First-principles data

r²SCAN+rVV10 run on SbI2Cl (No. 1) finished: G-modulus = 5 GPa, Young modulus = 12 GPa
r²SCAN+rVV10 run on In2V2Te5 (No. 187) finished: E_form = -0.4 eV per atom
DFT (r2SCAN) run on Hf3O (No. 167) finished: E_form = -1.5 eV per atom
r²SCAN+rVV10 run on WO3(10-10) (No. 161) finished: γ_surf = 0.9 J m⁻²
r²SCAN+rVV10 run on As2TeSe2(0001) (No. 166) finished: γ_surf = 0.2 J m⁻²
DFT (r2SCAN) run on Zr2TiO6 (No. 2) finished: G-modulus = 45 GPa, Young modulus = 124 GPa
rev-vdW-DF2 run on Ga2Sb2S (R-3m) finished: calculated density = 4.49 g/cm³, energy relative to competing phases = 262 meV per atom, D(EF) = 0.08 per eV per atom
r²SCAN+rVV10 run on LuAg3Br6 (No. 148) finished: calculated density = 5.94 g/cm³, energy relative to competing phases = 28 meV per atom, cohesive energy of the solid = 3.36 eV per atom
DFT (r2SCAN) run on chalcopyrite MgSiN2 finished: calculated density = 3.17 g/cm³, energy relative to competing phases = 33 meV per atom, cohesive energy of the solid = 5.32 eV per atom [measured: MgSiN2 (Pna21): density 3140 kg/m³ (ceramic, 300 K)]
r²SCAN+rVV10 run on Tm5OsTe4 (No. 87) finished: V/N = 28 Å3/atom
DFT (r2SCAN) run on Au2ZnGa3(101) (No. 129) finished: work function Φ = 4.4 eV
DFT (r2SCAN) run on ScGaSiO5 (No. 2) finished: total magnetic moment per atom = 0.0 μB per atom